According to r2SCAN+rVV10//rev-vdW-DF2, the reaction Ru(C6H6)(tmm)* → Ru(C6H6)* + tmm* on Ru(0001) (tmm: trimethylenemethane) (remark: the same calculation in rev-vdW-DF2 missed its lab check; the path may rise further; only an estimate, as no saddle converged) has an activation energy (Ea) relative to the adsorbed reactant state of 1.81 eV and an apparent activation energy relative to the gas-phase reactant of -0.29 eV.
At the RPBE//rev-vdW-DF2 level, the reaction Mo(C6H6)2* → Mo(cyclo[CCHCHCHCHCH])(C6H6)* + H* on Mo(110) precovered with 11.4 H per nm² (1.75 nm² cell) (remark: the barrier may be too high, as the path starts above the reactants' lowest state; the reactant is unbound in this method, so this means little) shows an activation energy (Ea) relative to the adsorbed reactant state of 0.52 eV.
At the rev-vdW-DF2 level, N(CH3)3 transfer from adsorbed AlH(N(CH3)3) to the Rh(111) surface (leaving adsorbed AlH) (remark: this method missed its lab check) shows an activation energy (Ea) relative to the adsorbed reactant state of 1.20 eV.